DFT results

| Compound | System | Theory | Remark | Base-10 logarithm of the reaction probability per incident gas molecule at 300 °C, if not blocked by the layer |
|---|---|---|---|---|
| the reaction Ru(chd)(CO)3* → Ru(cyclo[CH2CHCHCHCHCH])(CO)3* + H* on Ru(10-15) precovered with 5.9 O per nm² | 1.69 nm² cell, chd: 1,3-cyclohexadiene | harmonic transition-state theory on optB88-vdW//rev-vdW-DF2 | the same calculation in rev-vdW-DF2 missed its lab check on clean surfaces' barriers; the layer rearranges into a higher form than its reference, and a lower one may exist; the search may have missed a lower arrangement of the layer; may be too fast, as any rise to the separated fragments isn't counted | 0.0 |
| the reaction N2H4* → NH2NH* + H* on Mo(110) precovered with 1.7 C6H6 per nm² | 1.75 nm² cell | harmonic transition-state theory on rev-vdW-DF2 | this method missed its lab check on clean surfaces' barriers; any barrier to entering the layer is left out | 0.0 |
| reaction (CH3)2NNH2* → CH3N(CH2)NH2* + H* on Ir(111) precovered with 1.9 hfac per nm² | 1.61 nm² cell, hfac: hexafluoroacetylacetonate | harmonic transition-state theory on rev-vdW-DF2 | this method missed its lab check on clean surfaces' barriers; any barrier to entering the layer is left out; may be too fast, as any rise to the separated fragments isn't counted | 0.0 |